Computed values

We ran r2SCAN+D3(BJ) on BiMgSbF8 (space group Cm, monoclinic) (remark: doubtful: the cell and its end members may not have kept one structure) and found that its energy of mixing from MgSb2F8 and MgBi2F8 in the C2/m structure is 10.34 meV/atom.